Compound & Symmetry & Case & Functional & Remark & Result \\
\hline
TiMo$_{2}$N$_{3}$ & No. 10 & - & PBE & - & average Mo-site bond length (6 nearest neighbors) 2.170 Å \\
SiSn & Pm-3m & - & GFN1-xTB (tight binding) & - & energy relative to the R-3m phase -94.36 meV/atom \\
SnSi$_{3}$O$_{8}$ & No. 12 & +1% uniaxial strain along [010] & PBE & - & strain energy 1.254 meV/atom; tension-positive uniaxial stress 4.483 GPa \\
stishovite (silica) & - & - & LAK & - & directional harmonic mean hole mass ⟨1/m$_{h}$*⟩⁻¹ 1.274 m_e \\
TaNbCN & Pm & - & LAK & - & electronic density of states near the Fermi level (within about 0.2 eV) 0.489 states/eV per atom \\
Cu$_{11}$Ag$_{3}$Co$_{2}$ & No. 156 & -1.6% uniaxial strain along [0001] & LDA & - & electronic density of states near the Fermi level (within about 0.4 eV) 0.510 states/eV per atom; spin polarization P close to the Fermi level -37.15 %; largest atomic spin magnetic moment 1.507 μ_B; strain energy 2.302 meV/atom; tension-positive uniaxial stress -3.847 GPa \\
BiIn$_{4}$Ag$_{3}$ & No. 6 & - & PET-OMat-S (machine-learned potential) & - & min. optical phonon freq. at Γ (imag. as negative) 28.51 cm⁻¹ \\
Pt$_{5}$Pd$_{4}$Fe$_{2}$Mn & No. 25 & - & LDA & doubtful: it includes the strain energy of another functional's geometry & E$_{f}$ -0.12 eV per atom \\